Computed values

According to DFT (LDA), TiVSi₂ (P2/m) has a D(E) averaged from about 0.2 eV below to about 0.2 eV above EF of 0.733 states/eV per atom and an average electron speed at the Fermi level of 3.349 10⁵ m/s. According to vdW-DF2, TiPtZn (Cmcm) (on the lattice of HfPtZn) has a D(E) averaged from about 0.2 eV below to about 0.2 eV above EF of 0.750 states/eV per atom.